Simulation summary

1. lucabindiite (KAs4O6Cl): DD-RSH-CAM bandgap calculated with the DD-RSH-CAM functional 5.85 eV
2. Zn3WCl12 [P-31m, no. 162]: DD-RSH-CAM bandgap calculated with the DD-RSH-CAM functional 3.83 eV